Calculated properties

Calculations on a substitutional Hf impurity at the Sc site in MgY₂ScC (magnesium yttrium scandium carbide) in P4/mmm, No. 123 (on 1 of 6 sublattice sites) with PBEsol yield an electronic DOS in a window of about ±0.4 eV centered on the Fermi energy of 0.864 states/eV per atom.